Simulation summary

1. adsorbed cyclo-C(CHCH₂)CHCHCHCH on the (211) surface of rhodium: rev-vdW-DF2 minimum adsorbate–surface C–Rh distance 2.11 Å, longest C–C bond in the adsorbed species 1.48 Å